At the r2SCAN+U level, the (001) surface plane of Sr<sub>3</sub>NiScO<sub>6</sub> (strontium nickel scandium oxide) [C2/c, no. 15] (outermost layer a half-occupied layer of Ni, subsurface O, from the bulk band edges) shows an electron affinity of 4.03 eV.

At the DFT-r2SCAN level, the (11-1) surface plane of AgPdZr<sub>2</sub>F<sub>11</sub> (silver palladium zirconium fluoride) [C2/m, no. 12] (outermost layer F, subsurface AgF and F, from the bulk band edges) shows an electron affinity of 4.79 eV.